First-principles data

| compound | symmetry | system | method | surface energy γ [J/m^2] |
|---|---|---|---|---|
| YZn2Ga2 | P4/nmm | (100) surface, 6.1 Å film | SevenNet-0 (machine-learned potential) | 0.9 |